GaN (#186), wurtzite, uniaxial compression along [2-1-10], all other stress components relaxed | RPBE (remark: not checked against measurements; in r2SCAN an instability sets in before the peak) | ideal compressive strength (first maximum of the true stress): 128.5 GPa | engineering compressive strain at the ideal compressive strength: 26 %
elementary step IrH(PF3)3* → IrH(PF3)2* + PF3* on Si-terminated IrSi(011) (b < a < c setting) | rev-vdW-DF2 (remark: this method puts whole depositions too far uphill) | ΔE of reaction with adsorbates at infinite separation: -0.85 eV
single Cu adatom at a B-type step on Cu(111) with Si in every other edge site | transition-state theory on PBEsol with r2SCAN+rVV10's prefactor (remark: the same calculation in r2SCAN+rVV10 missed its lab check on barriers; the added element's arrangement is assumed) | hop frequency per pathway for crossing the descending step at 25 °C: 3.1e+06 s⁻¹ | hop frequency per pathway for crossing the descending step at 100 °C: 4.6e+07 s⁻¹ | hop frequency per pathway for crossing the descending step at 250 °C: 1e+09 s⁻¹ | hop frequency per pathway for crossing the descending step at 400 °C: 5.6e+09 s⁻¹
the reaction Mo((CH3)3CN)(N(CH3)2)2* → Mo((CH3)3CN)(N(CH3)2)* + N(CH3)2* on Si-terminated hexagonal MoSi2(10-11) | optB88-vdW//rev-vdW-DF2 (remark: this method puts whole depositions too far uphill) | ΔE of reaction with adsorbates at infinite separation: -0.61 eV
ZrO2 (polar orthorhombic Pca2₁) doped with Be on 3.12% of the cation sublattice and charge-balanced by vacancies on 1.56% of O sites, (001) film, 0% biaxial strain, Zr31BeO63 SQS cell, single domain, axis 1 = long axis, axis 3 ∥ P (fluorite reference) | r2SCAN+rVV10 (remark: not checked against measurements) | elastic tensor component C44: 80 GPa | elastic tensor component C55: 72 GPa | elastic tensor component C66: 113 GPa
sapphire (Al2O3), Fe_Al center, charge 0, spin 5/2, about C3 symmetry, nucleus: Al with 6 O at 1.84 to 1.97 Å, 3.22 Å from the atom with the most spin, mean of 3 alike | HSE (remark: the isotropic part lacks core polarization) | ²⁷Al principal hyperfine constant A_ii (smallest in magnitude): 0.14 MHz | intermediate-magnitude principal value of the ²⁷Al hyperfine tensor: 0.33 MHz | principal ²⁷Al hyperfine coupling of largest magnitude: 2.13 MHz
CoHCl⁺ (rearranged) + H + 2e⁻ channel in the electron ionization of gas-phase CoH2Cl | ωB97M-V//ωB97X-D3(BJ) (remark: not checked against measurements; unsure, as CCSD(T) disagrees; a ground state's spin is unsure; a species has a lower, rearranged form) | thermochemical threshold E_th(0 K): 9.17 eV
Ru at the coincidence interface of Ir(111) with Ti-terminated TiN(111), one solute atom per 1.02 nm², matched at 16:13 surface cells, rotated by 13.9°, TiN strained by 0.8% and 0.8% | GGA-PBEsol (remark: the same calculation in r2SCAN missed its lab check; an idealized interface, with no sites tried inside the TiN; the conductor would break within itself first) | Rice-Wang change in work of separation per solute atom, solute on the Ir fracture surface (negative if embrittling): -0.11 eV
amorphous ternary oxide containing indium and gallium in a mole ratio of 1 to 5, In atom (with a share of the trapped electrons; neighbours O at 2.18, 2.18, 2.45 and 2.53 Å; nearest metal Ga at 2.67 Å; 3.57 Å from the defect) at interstitial H (charge -1; as a hydroxyl; nearest metals Ga at 2.5 Å, Ga at 2.5 Å, Ga at 2.7 Å, Ga at 3.0 Å and Ga at 3.1 Å) | r²SCAN (remark: a learned potential made the glass; metals trap two of the electrons, and in HSE06 such forms are almost never as stable as charge +1; includes a lasting rearrangement of the glass) | defect-induced increase in the s-electron population of the atom's sphere: 0.24
dissociative electron capture by gaseous HfCl3I to give HfCl3 + I⁻ | ωB97M-V//ωB97X-D3(BJ) (remark: not checked against measurements) | thermochemical threshold E_th(0 K): 0.67 eV
fourth transition state in the aqueous cleavage of the Si-N bond of Si(NH2)2F-NHSiH3 (a cluster model of silicon nitride) by HF2⁻, 3 further explicit waters, etchant at 1 mol/L, associative path; at this point: H transfer | ωB97M-V/SMD//B3LYP-D4 | Si-N WBO (bond to leaving group): 0.38 | IAO-derived charge of the silicon center: 1.86 e | intrinsic atomic orbital (IAO) charge of the departing nitrogen: -0.93 e
SiO2 (amorphous, 4.1 surface OH per nm²), O atom (in C3H9O3Si; bonded to C and Si; one of 2 alike) of the adsorbed product of the step O-H* + SiPh(OMe)3 → O-Si(OMe)3* + C6H6, coverage = 0.69/nm2 | PBEsol ΔSCF on r2SCAN+rVV10 geometries (remark: its lab check passed, but had no case like this; one small patch, and a learned potential made the glass; the surface is metastable, as it has a lower form; the product may have lower forms) | O 1s XPS peak position on a binding-energy scale zeroed at the adsorbate-free surface's vacuum level and calibrated with one measured line: 538.24 eV | ΔBE(O 1s) vs. the substrate peak: 0.08 eV
interstitial H in amorphous In-Ga-Zn-O with an In:Ga:Zn atomic ratio of 10:1:1 | HSE (remark: a learned potential made the glass; not checked against measurements; leaves out levels buried in the valence band; some of its traps are shallow in r2SCAN, and may ionise in a larger cell) | standard deviation over sites of the filled Kohn-Sham defect level (charge -1, as a hydroxyl beside two trapped electrons): 0.37 eV
clean W(110) surface, reaction C6H18NSi2* + H2O → SiMe3(NHSiMe3) + OH* at a full inhibitor layer of hexamethyldisilazane (bound by SiMe3(NHSiMe3) → Si2C6H18N* + ½ H2; 2.0 per nm²), simulation cell cross-section 1.48 nm² | RPBE//r2SCAN+rVV10 (remark: r2SCAN+rVV10 missed its lab check on layers' densities and losses; some of the layer's molecules broke further as it was packed) | ΔE, separated reactants → adsorbed products: -1.85 eV | net reaction energy with reactants and products at infinite separation: -2.82 eV | energy of the separated products relative to the separated reactants, with surface annealing: -3.00 eV | gaseous product desorption energy: -0.97 eV
gas-phase ligand-exchange reaction Nb(CH3)3Cl2 + Al(CH3)3 → Nb(CH3)4Cl + Al(CH3)2Cl | ωB97X-D3(BJ) | Δ_rS(298 K, 1 bar): -6.7 J/(mol K) | ΣZPE(products) − ΣZPE(reactants): 4.3 kJ/mol
the aqueous oxidation of the Ge-H bond of GeH2(GeH3)-H (a cluster model of germanium) by HO2⁻, 3 further explicit waters, etchant at 1 mol/L, one-step oxidation | ωB97M-V/C-PCM//B3LYP-D4 (remark: this method missed its lab check; B3LYP-D4 and ωB97M-V disagree, so the saddle may be misplaced; probably too high, as this functional overestimates saddles with a long O-O bond; ωB97M-V's barriers for Ge and SiGe are far above those from measured etch rates) | free energy of activation ΔG_act (25 °C, max. rise from reactants or any prior minimum): 152.5 kJ/mol | lg(k/s⁻¹) per bond from Eyring theory at 25 °C and c(etchant) = 1 mol/L: -13.9
gas-phase reaction Co(tmeda)Cl2 → Co(CH3N(CH2)CH2CH2N(CH3)CH3)Cl + HCl, tmeda: tetramethylethylenediamine | transition-state theory on r2SCAN-D4//ωB97M-V with Lindemann falloff (remark: the same calculation in ωB97M-V missed its lab check on main-group rates; the saddle lies below the separated products; a ground state's spin is unsure; a bond opens before this saddle, over an unknown barrier) | lg(k_upper / s⁻¹) at 300 °C, 100 Pa of N2: -6.3
molecular O2 interstitial defect in a-InGaZnO4 cooled at a rate of 3 K ps⁻¹, charge -1, as a superoxide ion, with O bonded to Zn at 2.33 Å, and O bonded to Ga at 2.10 Å, Zn at 2.27 Å | r²SCAN (remark: a learned potential made the glass) | internuclear separation of the bonded O–O pair: 1.330 angstrom | highest harmonic wavenumber of the defect with the host atoms frozen: 1148 cm^-1 | avg. Bader charge per atom of that O: -0.41 e
the reaction Ta(CH3)Cl* → Ta(CH3)* + Cl* on Si-terminated TaSi2(10-12) | optB88-vdW//rev-vdW-DF2 (remark: this method puts whole depositions too far uphill) | ΔE of reaction with adsorbates at infinite separation: 0.36 eV
alpha-Si3N4, Gd_Si center, 6c Wyckoff site, 4 N neighbors, mean distance 1.74 Å | r2SCAN with HSE06 band edges (remark: this method missed its lab check) | most positive stable charge state: 1 e | minimum stable charge state: -1 e
H2O adsorbed on the bare (111) facet of Al, molecularly adsorbed at 0.91 per nm² | r2SCAN+rVV10 (remark: some Bader basins are ill defined) | Bader net charge on the adsorbed molecule or its fragments: -0.10 e
gaseous TiCl2(NEtMe), name: dichloro(ethylmethylamido)titanium | ωB97M-V//ωB97X-D3(BJ) | titanium 3d content of the orbital vacated by vertical electron removal: 80 % | titanium 4s content of the orbital vacated by vertical electron removal: 12 % | hole-orbital weight outside the occupied free-atom shells (vertical ionization): 5 % | hole-orbital RMS radius (vertical ionisation): 1.2 angstrom
a-SiCN:H with 21 at.% H (modeled as Si46N32C26H28), reaction Si-H + HF → Si-F + H2 of one molecule with one Si-H bond, at one 1.49 Å bond picked as typical, with the attacked Si bonded to H at 1.49, N at 1.80, C at 1.88 and C at 1.96 Å, and the leaving H to 1 Si, at the transition state | r2SCAN+rVV10 (remark: the glass is a bond-switching model) | imaginary-mode wavenumber with the rest of the host held rigid: 624 cm^-1 | Si(attacked)–H(leaving) distance: 1.70 angstrom | d(Si–F) between the attacked atom and the F from the molecule: 2.23 angstrom | distance d(F–H) between the molecule's F and the H being transferred: 1.25 angstrom | H···H separation (leaving atom to transferred atom): 0.90 angstrom
shorted TiC/KNbO3/TiC ferroelectric capacitor (tetragonal P4mm film, all layers (001)-oriented), 16 cation planes thick, ending in NbO2 below and KO above, rock-salt TiC strained to fit the film, abrupt single-domain model, at the bottom electrode | spin-polarized r2SCAN+rVV10 on geometries relaxed without spin (remark: the same calculation in r2SCAN+rVV10 missed its lab check; the electrode is strained by up to 8.1%; sensitive to the k-mesh; carriers spilled into the film in r2SCAN+rVV10, so barriers and fields reflect a pinned band edge, not the interface; includes any change in the interface's bonding) | electron barrier change ΔΦ_n upon polarization switching (away from the electrode minus toward it): 0.58 eV